Simulation summary

crystal  space group  system  functional  remark  result
ordered In<sub>0.5</sub>Al<sub>0.5</sub>P<sub>0.5</sub>As<sub>0.5</sub>  #25  -  MACE-MPA-0+D3(BJ) (machine-learned potential)  -  volume 24.1 Å³ per atom
ordered GeS<sub>0.5</sub>Se<sub>1.5</sub>  #8  (001) in-plane biaxial strain of -3.6%  r²SCAN+D3(BJ)  -  lattice constant a 10.62 Å; lattice constant b 5.843 Å; lattice constant c 6.211 Å; density 4.274 g/cm³; mean distance to the nearest neighbour 2.289 Å; shortest distance from Ge to its first shell of neighbours 2.227 Å
ordered CdSn<sub>0.5</sub>Si<sub>0.5</sub>P<sub>2</sub>  #82  -  PBEsol  -  hole mass (harmonic mean over directions) 0.293 m_e; shear modulus (Hill average) 34.27 GPa; Young's modulus (Hill average) 88.91 GPa; elastic constant C11 105.8 GPa; elastic constant C12 55.97 GPa
Ba3In4O9  R-3  on the lattice of Ba3Sc4O9  r²SCAN+rVV10  -  theoretical band gap 2.65 eV
Hg<sub>2</sub>CdTe<sub>3</sub>  #36  -  Stillinger-Weber (force field)  -  transverse speed of sound in a polycrystal 1.482 km/s; elastic Debye temperature 153.1 K
Hf4Pt4Zn3Hg  P-1  -  r2SCAN  -  mean distance from Hg to its 12 nearest neighbours 2.959 Å
CuPb<sub>2</sub>O<sub>2</sub>F<sub>2</sub>  #139  -  PBEsol  without LO-TO splitting  highest zone-center phonon 599 cm⁻¹
Sn<sub>2</sub>Cu<sub>5</sub>Ag  #38  -  MACE-MPA-0 (machine-learned potential)  -  bulk modulus 95 GPa